(100)-oriented RuIr$_{2}$Cu$_{2}$Al$_{4}$ surface (space group I$\bar{4}$m2), 6.1 Å thick film; HSE06; density of states N(E) averaged over approximately E$_{F}$ ± 0.2 eV 0.278 states/eV per atom
Zr$_{6}$RuIn (space group R$\bar{3}$); r2SCAN; density of states N(E) averaged over approximately E$_{F}$ ± 0.2 eV 0.980 states/eV per atom
Au8Sb (space group I4/mmm), (100) surface, 8.9 Å film; optB88-vdW (remark: doubtful); density of states N(E) averaged over approximately E$_{F}$ ± 0.2 eV 0.363 states/eV per atom
InPd$_{4}$Sb$_{3}$ (space group Imm2); LDA; density of states N(E) averaged over approximately E$_{F}$ ± 0.2 eV 0.452 states/eV per atom
BaCaZn, thin (100)-oriented layer, film thickness ~14 Å, plane indexed on the ordered lattice; HSE06; density of states N(E) averaged over approximately E$_{F}$ ± 0.2 eV 0.804 states/eV per atom
(010)-oriented Th$_{2}$Al$_{2}$C$_{3}$ surface (space group Pnnm), 11.5 Å thick film; PBEsol; density of states N(E) averaged over approximately E$_{F}$ ± 0.2 eV 0.226 states/eV per atom
(10$\bar{1}$0)-oriented Mg$_{3}$Y$_{3}$Cu$_{2}$Ga surface (space group P$\bar{6}$2m), 19.3 Å thick film; r2SCAN; density of states N(E) averaged over approximately E$_{F}$ ± 0.2 eV 0.658 states/eV per atom
(001)-oriented TiNb$_{5}$Mo$_{6}$ surface (space group Immm), 13.5 Å thick film; HSE06; density of states N(E) averaged over approximately E$_{F}$ ± 0.2 eV 0.781 states/eV per atom
Sc2FePt (space group P4/mmm), (110) surface, 11.2 Å film; PBEsol; density of states N(E) averaged over approximately E$_{F}$ ± 0.2 eV 0.941 states/eV per atom; spin polarization around the Fermi energy -50.60 %; largest local magnetic moment (spin contribution) 2.026 μB
(010)-oriented Co$_{4}$Ni surface (space group Immm), 3.5 Å thick film; r2SCAN; density of states N(E) averaged over approximately E$_{F}$ ± 0.2 eV 0.842 states/eV per atom; spin polarization around the Fermi energy -64.85 %; largest local magnetic moment (spin contribution) 1.940 μB
Sr$_{5}$MgIn$_{4}$, thin (110)-oriented layer, with a thickness of about 9 Å; MS1; density of states N(E) averaged over approximately E$_{F}$ ± 0.2 eV 0.800 states/eV per atom
Ir$_{4}$Co$_{5}$, thin (110)-oriented layer, thickness ≈ 11 Å, indexed as {100} in the underlying cubic cell, Ru substituted for the outermost Co; HSE06; density of states N(E) averaged over approximately E$_{F}$ ± 0.2 eV 0.600 states/eV per atom; spin polarization around the Fermi energy 14.80 %; largest local magnetic moment (spin contribution) 2.128 μB